Formula & Space group & Theory & Result \\
\hline
CuTiS2 & R3m, rhombohedral & r2SCAN meta-GGA & Cu 3d PDOS at EF (states/eV/Cu atom) 0.062; Ti 3d PDOS at EF (states/eV/Ti atom) 0.75; S 3p PDOS at EF (states/eV/S atom) 0.059 \\
ScHfCu & P4/nmm, tetragonal & r2SCAN meta-GGA & Sc local moment 0.38 Bohr magnetons; Hf local moment 0.04 Bohr magnetons \\